First-principles data

* 2H-tungsten diselenide in P63/mmc, #194, biaxially strained by +3.6% in the (0001) plane: DFT (LDA) frequency of the lowest Γ-point optical mode (negative values denote imaginary frequencies) 23.43 cm^-1